When an ordered monolayer of the carboxylic acid C7H6O2 (R-COOH → RCOO* + ½ H2, R = phenyl) on bare (111)-oriented copper surface (Γ = 5.21 molecules nm⁻², 2/cell) is calculated with rev-vdW-DF2 (remark: not checked against measurements), the reaction energy per molecule relative to the uncoated surface and gas-phase molecules (negative = favorable) is -0.85 eV, the reaction energy per unit area relative to the uncoated surface and gas-phase molecules (negative = favorable) is -4.4 eV/nm² and the bare-surface work function Φ_0 is 5.08 eV.
We ran BEEF-vdW on rev-vdW-DF2 geometries on an ordered monolayer of the thiol C11H24S (R-SH → RS* + H*, R = undecyl, H* on a surface anion) on bare α-Al₂O₃(0001) slab (Γ = 3.41 molecules nm⁻², 2/cell) (remark: not checked against measurements) and found that its reaction energy per molecule relative to the uncoated surface and gas-phase molecules (negative = favorable) is -1.94 eV.